Computed values

Crystal, Symmetry, Method, Bulk resistivity times mean free path along the axis where the product is largest [×10⁻¹⁶ Ω m²]
monoclinic Ce₂Mn₂C₃, C2/m, r2SCAN, 80.9